Within MS-PBEl, Hf6SnSi (space group Pm-3) is found to have a volume per atom of 20.2 Å³ per atom.